RPBE run on BaAl2TeI6 in P1, compare: mixture finished: RPBE equilibrium volume = 58.70 Å³ per atom, RPBE formation energy = -1.025 eV per atom
LDA run on lead magnesium selenide PbMgSe2 in Pmn21 finished: volumetric mass density = 6.76 g/cm3
r2SCAN run on cubic perovskite cesium calcium chloride finished: optical permittivity ε_opt = 2.63, lowest Γ-point optical vibrational wavenumber = 51 1/cm, highest zone-centre vibrational frequency including the LO shift = 315 1/cm, average frequency of the IR-active modes = 62 1/cm
PBEsol run on platinum digermanide in Fm-3m finished: volumetric mass density = 10.47 g/cm3, D(EF) = 0.41 per eV per atom